Formula & Space group & Method & Result \\
\hline
BaFeNiAs2 & I-4m2 & DFT-r2SCAN & As 4s orbital occupancy per atom 1.7; normalized first moment of the occupied As 4s projected density of states about EF -11.40 eV; As 4p orbital occupancy per atom 4.2; normalized first moment of the occupied As 4p projected density of states about EF -3.51 eV \\
monoclinic Sc2Zr & C2/c & DFT-r2SCAN & Sc 3d orbital occupancy per atom 1.8; normalized first moment of the occupied Sc 3d projected density of states about EF -0.98 eV; Zr 4d orbital occupancy per atom 3.3; normalized first moment of the occupied Zr 4d projected density of states about EF -1.10 eV \\
orthorhombic La3PtCu3 & Imm2 & DFT-r2SCAN & La 5d orbital occupancy per atom 2.2; normalized first moment of the occupied La 5d projected density of states about EF -2.07 eV; La 4f orbital occupancy per atom 0.2; normalized first moment of the occupied La 4f projected density of states about EF -2.03 eV; Pt 5d orbital occupancy per atom 9.0; normalized first moment of the occupied Pt 5d projected density of states about EF -3.56 eV \\
monoclinic CsCdTiCl6 & C2 & r2SCAN+U+rVV10 & Cs 5p orbital occupancy per atom 6.0; occupied Cs 5p band center relative to the valence band maximum -7.39 eV; Cd 4d orbital occupancy per atom 10; occupied Cd 4d band center relative to the valence band maximum -7.81 eV; Ti 3d orbital occupancy per atom 2.4; occupied Ti 3d band center relative to the valence band maximum -2.38 eV \\
Sr2Pt3O8 & C2/m & DFT-r2SCAN & Pt 5d orbital occupancy per atom 7.6; occupied Pt 5d band center relative to the valence band maximum -4.03 eV; O 2p orbital occupancy per atom 5.0; occupied O 2p band center relative to the valence band maximum -3.89 eV \\
BaSnO3 & R-3m & DFT-r2SCAN & O 2p orbital occupancy per atom 5.2; occupied O 2p band center relative to the valence band maximum -1.74 eV \\
Ag2HgSnTe4 & I-42m & r2SCAN+rVV10 & Ag 4d orbital occupancy per atom 9.9; normalized first moment of the occupied Ag 4d projected density of states about EF -4.10 eV; Hg 5d orbital occupancy per atom 10; normalized first moment of the occupied Hg 5d projected density of states about EF -7.18 eV; Sn 5s orbital occupancy per atom 1.4; normalized first moment of the occupied Sn 5s projected density of states about EF -8.32 eV \\
tetragonal Rb2K5Au3O2 & I4/mmm & DFT-r2SCAN & Rb 4p orbital occupancy per atom 6.0; occupied Rb 4p band center relative to the valence band maximum -11.68 eV; K 3p orbital occupancy per atom 6.0; occupied K 3p band center relative to the valence band maximum -13.78 eV; Au 5d orbital occupancy per atom 10; occupied Au 5d band center relative to the valence band maximum -3.25 eV \\
BaLa3Au4 & Pm & DFT-r2SCAN & Au 5d orbital occupancy per atom 9.6; normalized first moment of the occupied Au 5d projected density of states about EF -4.91 eV \\
tetragonal Ag2Ga2Bi & P4/mbm & DFT-r2SCAN & Bi 6s orbital occupancy per atom 1.8; normalized first moment of the occupied Bi 6s projected density of states about EF -10.81 eV; Bi 6p orbital occupancy per atom 3.0; normalized first moment of the occupied Bi 6p projected density of states about EF -3.21 eV \\
tetragonal YbFe4Ge2 & P4_2/mnm & DFT-r2SCAN & Ge 4s orbital occupancy per atom 1.4; normalized first moment of the occupied Ge 4s projected density of states about EF -9.36 eV; Ge 4p orbital occupancy per atom 3.2; normalized first moment of the occupied Ge 4p projected density of states about EF -3.48 eV \\
tetragonal La9Ga4 & I4/m & DFT-r2SCAN & Ga 4p orbital occupancy per atom 2.1; normalized first moment of the occupied Ga 4p projected density of states about EF -1.40 eV \\
orthorhombic BaEuGa4O8 & Imm2 & DFT-r2SCAN & Ga 4s orbital occupancy per atom 0.5; normalized first moment of the occupied Ga 4s projected density of states about EF -9.22 eV; Ga 4p orbital occupancy per atom 0.8; normalized first moment of the occupied Ga 4p projected density of states about EF -6.94 eV; O 2p orbital occupancy per atom 5.0; normalized first moment of the occupied O 2p projected density of states about EF -5.87 eV \\
ZrNb2B6 & P6/mmm & DFT-r2SCAN & Zr 4d orbital occupancy per atom 3.0; normalized first moment of the occupied Zr 4d projected density of states about EF -4.52 eV; Nb 4d orbital occupancy per atom 4.1; normalized first moment of the occupied Nb 4d projected density of states about EF -4.29 eV; B 2p orbital occupancy per atom 2.5; normalized first moment of the occupied B 2p projected density of states about EF -5.82 eV \\
NiPdTe & Pnma & DFT-r2SCAN & Ni 3d orbital occupancy per atom 8.9; normalized first moment of the occupied Ni 3d projected density of states about EF -2.01 eV; Pd 4d orbital occupancy per atom 9.3; normalized first moment of the occupied Pd 4d projected density of states about EF -2.98 eV; Te 5s orbital occupancy per atom 1.7; normalized first moment of the occupied Te 5s projected density of states about EF -12.91 eV \\
Lu2Ni2Al & Immm & DFT-r2SCAN & Al 3p orbital occupancy per atom 2.5; normalized first moment of the occupied Al 3p projected density of states about EF -2.80 eV \\